Compound	Symmetry	Functional	Computed band-gap energy [eV]
Ga2GeO5	Pnnm, no. 58	HSE06	4.5
La3SiN4F	Pnma, no. 62	HSE06	3.0
BaNa2SiS4	I-42m, no. 121	DD-r2SCANH with spin-orbit coupling	4.9
CaSc2Se4	Fd-3m	DD-r2SCANH with spin-orbit coupling	2.9
V2GdO4	I4_1/amd, no. 141	r2SCAN	0.0
InBiTe	P3m1, no. 156	HSE06	0.0
Ti4YLa3O14	R-3m, no. 166	r2SCAN	3.3
Al4CO4	Cmc2_1, no. 36	DD-r2SCANH	6.6